rhombohedral Cu3 S3 Y1 (space group #148), (11-23)-oriented surface | r2SCAN | surface energy γ 0.44 J/m²
triclinic As8 Ge15 P24 Ti1 Zn16 (space group #1), (112)-oriented surface | r2SCAN | surface energy γ 0.84 J/m²
Bi2Te2S (space group Pnma), (100) surface | r2SCAN+rVV10 | surface energy γ 0.25 J/m²
tetragonal LaPt2Ge2, (102)-oriented surface | r2SCAN+rVV10 | surface energy γ 1.46 J/m²
hexagonal Ni3 Si1 Zr2 (space group #194), (21-30)-oriented surface, NSP calculation | PBEsol | surface energy γ 2.35 J/m²
HfZr5Si4 (space group P4/m), (120) surface | r2SCAN | surface energy γ 2.24 J/m²
TaZn2Al (space group P4/mmm), (111) surface | r2SCAN | surface energy γ 1.89 J/m²
orthorhombic Fe5 Ni3 (space group #65), (001)-oriented surface | RPBE | surface energy γ 1.96 J/m²
triclinic Cu2 S3 Se1 Si1 Zn1 (space group #1), (100)-oriented surface | r2SCAN | surface energy γ 0.47 J/m²
rhombohedral Al2 Ca3 O6 (space group #148), (21-31)-oriented surface | r2SCAN | surface energy γ 1.22 J/m²
rhombohedral Al15 Ca2 Sr2 (space group #166), (10-14)-oriented surface | r2SCAN | surface energy γ 0.66 J/m²
tetragonal Al2 Mg1 Te4 (space group #82), (211)-oriented surface | r2SCAN+rVV10 | surface energy γ 0.56 J/m²
tetragonal Ga3 Os1 (space group #136), (111)-oriented surface | r2SCAN+rVV10 (remark: may be polar) | surface energy γ 1.68 J/m²
tetragonal Ge1 Sc2 Se1 (space group #141), (101)-oriented surface | r2SCAN+rVV10 | surface energy γ 1.14 J/m²
monoclinic Mg4 O16 Si1 Ti5 (space group #8), (110)-oriented surface | r2SCAN | surface energy γ 1.15 J/m²
epsilon-FeSi (space group P213), (110) surface | r2SCAN | surface energy γ 2.10 J/m²
monoclinic Ge1 Ni1 O3 (space group #15), (110)-oriented surface | r2SCAN+U+rVV10 | surface energy γ 1.24 J/m²
tetragonal O4 Pb1 Zr1 (space group #88), (101)-oriented surface | r2SCAN+rVV10 | surface energy γ 1.36 J/m²
cubic La4 Sb3 (space group #220), (310)-oriented surface | r2SCAN+rVV10 | surface energy γ 1.03 J/m²
Zn15SnGe16As8P24 (space group P1), (1-21) surface | r2SCAN (remark: perhaps lowered by a distortion) | surface energy γ 0.80 J/m²
hexagonal Ag3 Au3 In1 (space group #176), (0001)-oriented surface | r2SCAN | surface energy γ 0.80 J/m²
monoclinic Bi1 K1 O2 (space group #15), (11-1)-oriented surface | r2SCAN+rVV10 | surface energy γ 0.42 J/m²
Ta2MoBe2 (space group P4/mbm), (221) surface | r2SCAN | surface energy γ 3.27 J/m²
tetragonal ordered ZnGe0.125Si0.875Sb2 (space group #82), (103)-oriented surface | r2SCAN (remark: may be polar) | surface energy γ 0.67 J/m²
orthorhombic Fe1 Ge2 Mn3 (space group #38), (101)-oriented surface | r2SCAN | surface energy γ 1.16 J/m²
tetragonal ordered BeSn0.5Ge0.5P2 (space group #82), (102)-oriented surface | r2SCAN | surface energy γ 1.08 J/m²
alpha-La2W2O9, (10-1)-oriented surface | r2SCAN | surface energy γ 0.63 J/m²
hexagonal Mn2 Nb1 (space group #194), (11-20)-oriented surface | r2SCAN | surface energy γ 2.18 J/m²
hexagonal Al2 Co1 Zr6 (space group #189), (10-10)-oriented surface | r2SCAN | surface energy γ 1.88 J/m²
trigonal H4 Ni3 O5 (space group #164), (10-13)-oriented surface | r2SCAN+U+rVV10 | surface energy γ 0.90 J/m²
triclinic As12 Be8 P4 Sn7 Ti1 (space group #1), (230)-oriented surface | r2SCAN (remark: may be polar) | surface energy γ 0.89 J/m²
orthorhombic As1 Au3 Ca2 (space group #69), (102)-oriented surface | r2SCAN | surface energy γ 0.68 J/m²